We ran DFT-r2SCAN on Hf3TiC4 (Cmmm) and found that its electron-phonon interaction constant lambda is 0.212 and its mean free path of electrons at 300 K is 20.36 nm.

We ran DFT-r2SCAN on CsNdS2 (P6_3/mmc) (under an applied pressure of 1 GPa) and found that its average volume per atom is 30.5 Å³ per atom.

When La2Y2O4TeSe (Amm2) (+2% (001) biaxial strain, out-of-plane dimension fixed) is calculated with DFT-HSE06, the calculated VBM–CBM gap is 2.73 eV.

When Ca4N2HI (R-3m) is calculated with DFT-HSE06, the bulk modulus B is 54 GPa.

We ran DFT-r2SCAN on Cu2In (Cmcm) ((001) in-plane biaxial strain of +1.5%) and found that its calculated VBM–CBM gap is 0.00 eV.

When Sr3BrCl5 (Amm2) is calculated with DFT-r2SCAN, the calculated lowest direct band-gap energy E_dir is 5.564 eV.

We ran DFT-r2SCAN on In2SbS (P4/mmm) (remark: doubtful) and found that its average Fermi velocity is 9.487 10⁵ m/s.

When LaYGaSn (Amm2) is calculated with DFT-r2SCAN, the density is 6.148 g/cm3, the avg. NN distance rNN is 3.001 Å, the a-axis length is 4.239 Å, the b is 4.609 Å, the unit cell dimension c is 11.51 Å and the average nearest-neighbor distance at the 2-coordinate Sn site is 2.800 Å.